{"compound": "Si-Ge bond breaking by H3PO4(aq) in SiGe modeled as a Si(GeH3)(OH)2-GeH3 cluster", "system": "3 further explicit waters, etchant at 1 mol/L, associative path", "method": "ωB97M-V/SMD//B3LYP-D4", "remark": "this method missed its lab check", "G(first intermediate, adduct) − G(separated reactants) at 25 °C [kJ mol⁻¹]": 56.5}
{"compound": "Si-N bond scission by aqueous H3PO4 in Si(NHSiH3)2(NH2)-NH2 (a model cluster for Si3N4)", "system": "3 further explicit waters, etchant at 1 mol/L, associative path", "method": "PBE0-D3(BJ)/SMD//B3LYP-D4", "remark": "this method missed its lab check", "G(first intermediate, adduct) − G(separated reactants) at 25 °C [kJ mol⁻¹]": -38.6, "ΔG‡ of TS2 (2 H transfers) measured from the separated reactants at 25 °C [kJ mol⁻¹]": -37.7, "Gibbs free energy of the second intermediate (adduct) relative to the separated reactants at 25 °C [kJ mol⁻¹]": -54.3, "free energy at 25 °C of the third activated complex (cleavage of the Si-N bond) with the separated reactants taken as zero [kJ mol⁻¹]": -35.5}